Computed values

According to the Boltzmann equation for a metal (r2SCAN, scaled by Ziman's formula, with PBEsol's spin-orbit correction), cubic Li2AuSn (space group F-43m) (spin-orbit: if heavy) has a ρph(77 K) from Ziman's formula (r2SCAN, with any SOC correction) of 2.10 micro-ohm cm. According to the Boltzmann equation for a metal (r2SCAN, scaled by Ziman's formula, with PBEsol's spin-orbit correction), monoclinic Sc5As2Te4 (space group P2/m) (spin-orbit: if heavy) has a ρph(77 K) from Ziman's formula (r2SCAN, with any SOC correction) of 4.63 micro-ohm cm. At the the Boltzmann equation for a metal (r2SCAN, scaled by Ziman's formula, with PBEsol's spin-orbit correction) level, Sc2PtZn (space group Fm-3m) (spin-orbit: if heavy) shows a ρph(77 K) from Ziman's formula (r2SCAN, with any SOC correction) of 6.99 micro-ohm cm. According to the Boltzmann equation for a metal (r2SCAN, scaled by Ziman's formula, with PBEsol's spin-orbit correction), rhombohedral Hf2B2N (space group R-3m) (spin-orbit: if heavy) has a ρph(77 K) from Ziman's formula (r2SCAN, with any SOC correction) of 1.08 micro-ohm cm. At the the Boltzmann equation for a metal (r2SCAN, scaled by Ziman's formula, with PBEsol's spin-orbit correction) level, tetragonal ZrTa2N (space group P4/nmm) shows a ρph(77 K) from Ziman's formula (r2SCAN, with any SOC correction) of 6.14 micro-ohm cm. According to the Boltzmann equation for a metal (r2SCAN, scaled by Ziman's formula, with PBEsol's spin-orbit correction), TaSiAs (space group P4/nmm) (spin-orbit: if heavy) has a ρph(77 K) from Ziman's formula (r2SCAN, with any SOC correction) of 8.29 micro-ohm cm. At the the Boltzmann equation for a metal (r2SCAN, scaled by Ziman's formula, with PBEsol's spin-orbit correction) level, cubic RhIrAs (space group F-43m) (spin-orbit: if heavy) shows a ρph(77 K) from Ziman's formula (r2SCAN, with any SOC correction) of 0.83 micro-ohm cm. At the the Boltzmann equation for a metal (r2SCAN, scaled by Ziman's formula, with PBEsol's spin-orbit correction) level, orthorhombic Sc3GeTe2 (space group Immm) (spin-orbit: if heavy) shows a ρph(77 K) from Ziman's formula (r2SCAN, with any SOC correction) of 3.89 micro-ohm cm. According to the Boltzmann equation for a metal (r2SCAN, scaled by Ziman's formula, with PBEsol's spin-orbit correction), tetragonal TiNbSi2Te2 (space group P4mm) (spin-orbit: if heavy) has a ρph(77 K) from Ziman's formula (r2SCAN, with any SOC correction) of 4.31 micro-ohm cm. At the the Boltzmann equation for a metal (r2SCAN, scaled by Ziman's formula, with PBEsol's spin-orbit correction) level, tetragonal AcMg2Ag4 (space group I4/mmm) (spin-orbit: if heavy) shows a ρph(77 K) from Ziman's formula (r2SCAN, with any SOC correction) of 3.86 micro-ohm cm. According to the Boltzmann equation for a metal (r2SCAN, scaled by Ziman's formula, with PBEsol's spin-orbit correction), orthorhombic TaAlSi (space group Fdd2) (spin-orbit: if heavy) has a ρph(77 K) from Ziman's formula (r2SCAN, with any SOC correction) of 2.62 micro-ohm cm. At the the Boltzmann equation for a metal (r2SCAN, scaled by Ziman's formula, with PBEsol's spin-orbit correction) level, hexagonal Nb3Re2N4 (space group P6_3/mmc) (spin-orbit: if heavy) shows a ρph(77 K) from Ziman's formula (r2SCAN, with any SOC correction) of 3.93 micro-ohm cm. According to the Boltzmann equation for a metal (r2SCAN, scaled by Ziman's formula, with PBEsol's spin-orbit correction), Lu3SnSe2 (space group Immm) (spin-orbit: if heavy) has a ρph(77 K) from Ziman's formula (r2SCAN, with any SOC correction) of 4.84 micro-ohm cm. At the the Boltzmann equation for a metal (r2SCAN, scaled by Ziman's formula, with PBEsol's spin-orbit correction) level, tetragonal Sc5Sb4Se (space group I4/m) (spin-orbit: if heavy) shows a ρph(77 K) from Ziman's formula (r2SCAN, with any SOC correction) of 3.06 micro-ohm cm. According to the Boltzmann equation for a metal (r2SCAN, scaled by Ziman's formula, with PBEsol's spin-orbit correction), hexagonal ordered Ba0.5Ca0.5Au2 (space group P6/mmm) has a ρph(77 K) from Ziman's formula (r2SCAN, with any SOC correction) of 5.36 micro-ohm cm. According to the Boltzmann equation for a metal (r2SCAN, scaled by Ziman's formula, with PBEsol's spin-orbit correction), cubic ordered Hf0.5Zr0.5Ru (space group Fm-3m) (spin-orbit: if heavy) has a ρph(77 K) from Ziman's formula (r2SCAN, with any SOC correction) of 0.92 micro-ohm cm. At the the Boltzmann equation for a metal (r2SCAN, scaled by Ziman's formula, with PBEsol's spin-orbit correction) level, rhombohedral Mg2Ti3WN6 (space group R3m) (spin-orbit: if heavy) shows a ρph(77 K) from Ziman's formula (r2SCAN, with any SOC correction) of 8.73 micro-ohm cm. At the the Boltzmann equation for a metal (r2SCAN, scaled by Ziman's formula, with PBEsol's spin-orbit correction) level, orthorhombic ScTaB4 (space group Immm) (spin-orbit: if heavy) shows a ρph(77 K) from Ziman's formula (r2SCAN, with any SOC correction) of 0.62 micro-ohm cm. At the the Boltzmann equation for a metal (r2SCAN, scaled by Ziman's formula, with PBEsol's spin-orbit correction) level, OsIr7Al8 (space group Pm-3m) (spin-orbit: if heavy) shows a ρph(77 K) from Ziman's formula (r2SCAN, with any SOC correction) of 0.28 micro-ohm cm. According to the Boltzmann equation for a metal (r2SCAN, scaled by Ziman's formula, with PBEsol's spin-orbit correction), La2BiTe3 (space group P-4m2) (spin-orbit: if heavy) has a ρph(77 K) from Ziman's formula (r2SCAN, with any SOC correction) of 7.40 micro-ohm cm. According to the Boltzmann equation for a metal (r2SCAN, scaled by Ziman's formula, with PBEsol's spin-orbit correction), orthorhombic Hf2ZrB4 (space group Immm) (spin-orbit: if heavy) has a ρph(77 K) from Ziman's formula (r2SCAN, with any SOC correction) of 1.50 micro-ohm cm. At the the Boltzmann equation for a metal (r2SCAN, scaled by Ziman's formula, with PBEsol's spin-orbit correction) level, ScZr3Pd4Pt8 (space group I4/mmm) (spin-orbit: if heavy) shows a ρph(77 K) from Ziman's formula (r2SCAN, with any SOC correction) of 1.33 micro-ohm cm. According to the Boltzmann equation for a metal (r2SCAN, scaled by Ziman's formula, with PBEsol's spin-orbit correction), cubic CaPtSi (space group P2_13) (spin-orbit: if heavy) has a ρph(77 K) from Ziman's formula (r2SCAN, with any SOC correction) of 4.85 micro-ohm cm. According to the Boltzmann equation for a metal (r2SCAN, scaled by Ziman's formula, with PBEsol's spin-orbit correction), hexagonal ZrTaB4 (space group P6/mmm) (spin-orbit: if heavy) has a ρph(77 K) from Ziman's formula (r2SCAN, with any SOC correction) of 0.56 micro-ohm cm. At the the Boltzmann equation for a metal (r2SCAN, scaled by Ziman's formula, with PBEsol's spin-orbit correction) level, orthorhombic Pt5Zn4Ga (space group Pmmm) (spin-orbit: if heavy) shows a ρph(77 K) from Ziman's formula (r2SCAN, with any SOC correction) of 1.11 micro-ohm cm. At the the Boltzmann equation for a metal (r2SCAN, scaled by Ziman's formula, with PBEsol's spin-orbit correction) level, tetragonal Y3Pd7Au2 (space group P4/mmm) (spin-orbit: if heavy) shows a ρph(77 K) from Ziman's formula (r2SCAN, with any SOC correction) of 1.74 micro-ohm cm. At the the Boltzmann equation for a metal (r2SCAN, scaled by Ziman's formula, with PBEsol's spin-orbit correction) level, hexagonal ordered Hf0.5Ti0.5N (space group P6_3/mmc) (spin-orbit: if heavy) shows a ρph(77 K) from Ziman's formula (r2SCAN, with any SOC correction) of 4.24 micro-ohm cm. According to the Boltzmann equation for a metal (r2SCAN, scaled by Ziman's formula, with PBEsol's spin-orbit correction), rhombohedral PtTe (space group R-3m) (spin-orbit: if heavy) has a ρph(77 K) from Ziman's formula (r2SCAN, with any SOC correction) of 3.09 micro-ohm cm. At the the Boltzmann equation for a metal (r2SCAN, scaled by Ziman's formula, with PBEsol's spin-orbit correction) level, rhombohedral YThSbAs (space group R3m) (spin-orbit: if heavy) shows a ρph(77 K) from Ziman's formula (r2SCAN, with any SOC correction) of 5.36 micro-ohm cm. At the the Boltzmann equation for a metal (r2SCAN, scaled by Ziman's formula, with PBEsol's spin-orbit correction) level, rhombohedral Ni2PdSn4 (space group R-3m) (spin-orbit: if heavy) shows a ρph(77 K) from Ziman's formula (r2SCAN, with any SOC correction) of 1.45 micro-ohm cm. According to the Boltzmann equation for a metal (r2SCAN, scaled by Ziman's formula, with PBEsol's spin-orbit correction), trigonal Ac4Cd3In5 (space group P3m1) (spin-orbit: if heavy) has a ρph(77 K) from Ziman's formula (r2SCAN, with any SOC correction) of 16.68 micro-ohm cm. According to the Boltzmann equation for a metal (r2SCAN, scaled by Ziman's formula, with PBEsol's spin-orbit correction), rhombohedral ZrTaC2 (space group R-3m) has a ρph(77 K) from Ziman's formula (r2SCAN, with any SOC correction) of 1.94 micro-ohm cm.